First-principles data

With HSE06, we obtain for Hf2TiCN2 [Imm2] (remark: doubtful: it includes the strain energy of another functional's geometry) a ΔH_f of -1.56 eV atom⁻¹.
With PBEsol, we obtain for tetragonal MgTaTi [P4/nmm, no. 129] an average volume per atom of 18.9 Å³ per atom.
Calculations on monoclinic In2Se4Sn [C2/m, no. 12] with r²SCAN yield a mass per unit volume of 5.729 g/cm3, an average nearest-neighbour interatomic distance of 2.751 Å, a unit-cell edge length a of 15.00 Å, a b-axis lattice constant of 4.087 Å, a lattice constant c of 6.834 Å and an interaxial angle β in the conventional cell of 113.2 degrees.
With MACE-MPA-0 (machine-learned potential), we obtain for rhombohedral As3HgO6Tl [R3, no. 146] a C11 of 27.36 GPa, a C12 of 24.33 GPa, a C13 of 19.35 GPa, a C33 of 55.80 GPa and a C44 of 5.42 GPa.
Calculations on tetragonal H2KPdRb [I4mm, no. 107] with WC yield a theoretical min. direct gap of 1.199 eV.
With r²SCAN, we obtain for triclinic P3PbSbSn2Zn [P1, no. 1] a largest Pb–ligand distance in the first coordination shell of 2.975 Å.
Calculations on orthorhombic CuNaSe [Cmcm, no. 63] (under 4 GPa pressure) with r²SCAN yield a unit-cell edge length a of 5.668 Å, a b-axis lattice constant of 7.235 Å, a lattice constant c of 5.631 Å, a mass per unit volume of 4.761 g/cm3, an average nearest-neighbour interatomic distance of 2.467 Å and a min. Se–1NN distance of 2.262 Å.
With PBEsol, we obtain for triclinic Al2CdSeTe3 [P1, no. 1] a bulk modulus B_0 of 31 GPa.
Calculations on B2 FeSi (under 12 GPa pressure) with TM yield a theoretical energy gap of 0.00 eV. In experiments on FeSi (phase not stated) at ambient pressure, the band gap is 0.05 eV (100 to 170 K, transport gap from intrinsic conductivity, intrinsic conductivity Arrhenius fit).
Calculations on LiMn2GaO4 [I-42m] with PBEsol+SOC (remark: not the ground state) yield a magnetic moment per atom of 1.25 μB/atom.
Calculations on hexagonal BaNi3Zn2 [P6/mmm, no. 191] with LDA (VWN) yield a D(E) averaged from about 0.2 eV below to about 0.2 eV above E_F of 0.422 states/eV per atom.
With MACE-MPA-0 (machine-learned potential), we obtain for tetragonal Ag2CdSnTe4 [I-42m, no. 121] a ΔH_f of -0.26 eV atom⁻¹.
Calculations on tetragonal CuNi2Si [I4/mmm, no. 139] with rev-vdW-DF2 yield a D(E) averaged from about 0.2 eV below to about 0.2 eV above E_F of 0.543 states/eV per atom and an avg. Fermi velocity v_F of 5.041 10⁵ m/s.
Calculations on CsInO2 [R-3m] with PBEsol yield an isotropically averaged refractive index n(λ → ∞) of 2.152 and an optical birefringence (extraordinary minus ordinary) of -0.085.
With HSE06, we obtain for hexagonal OSr [P6_3/mmc, no. 194] a theoretical min. direct gap of 4.005 eV. In experiments on OSr (NaCl structure, Fm-3m), the smallest direct gap is 5.79 eV (2 K, at X).
With r²SCAN, we obtain for Ca6PtO8 [Fm-3m] a theoretical energy gap of 2.26 eV.
Calculations on trigonal Ba3OSe2 [P-3m1, no. 164] (at the lattice parameters of Ba3OS2) with HSE06 yield a theoretical min. direct gap of 2.856 eV.
With DD-r2SCANH, we obtain for Ca3WO6 [P21/c] a theoretical min. direct gap of 5.905 eV.
Calculations on In3AlSb3As [Cm] with r²SCAN yield an average volume per atom of 31.8 Å³ per atom.
With LDA, we obtain for cubic AlPt2V [Fm-3m, no. 225] a magnetic moment per atom of 0.44 μB/atom.
With r²SCAN, we obtain for rhombohedral HfO3Zn [R3c, no. 161] a unit-cell edge length a of 5.282 Å, a lattice constant c of 14.33 Å, a mass per unit volume of 8.399 g/cm3 and an average nearest-neighbour interatomic distance of 2.002 Å.
With PBEsol, we obtain for orthorhombic AsBiK2Na4 [Pmm2, no. 25] a G_VRH of 8.18 GPa, an E_VRH of 20.43 GPa, a Poisson's ratio ν_H in the Hill approximation of 0.249, a v_L (polycrystal) of 2.897 km/s, a polycrystalline transverse sound velocity of 1.675 km/s and an elastic-constant Debye temperature T_D of 173.8 K.
With PBEsol, we obtain for rhombohedral AlO3Sc [R3c, no. 161] a harmonic mean of the directional hole effective masses of 1.088 m0, a G_VRH of 103.4 GPa, an E_VRH of 262.6 GPa, a C11 of 383.8 GPa, a C12 of 178.3 GPa and a C13 of 99.64 GPa. As measured, AlO3Sc (perovskite, Pnma) has a shear modulus of 140 GPa (isotropic aggregate).
With PET-OMAD-S (machine-learned potential), we obtain for Ag2CuTaTe4 [P-42m] a G_VRH of 11.97 GPa, an E_VRH of 30.46 GPa, a C11 of 42.98 GPa, a C12 of 11.84 GPa, a C13 of 12.76 GPa and a C33 of 40.03 GPa.